Calculated properties

The (111) surface of Co (Fm-3m) (14.0 Å film) was studied in TM, where its density of states within about 0.2 eV of the Fermi level equals 0.941 states/eV per atom, its spin polarisation near the Fermi level equals -69.17 % and its largest spin moment on one atom equals 1.780 μB. Within PBEsol, the (1 1 0) facet of Pt5Zn (No. 123) (thickness t = 9.7 Å) (remark: doubtful) is found to have a density of states within about 0.2 eV of the Fermi level of 1.234 states/eV per atom.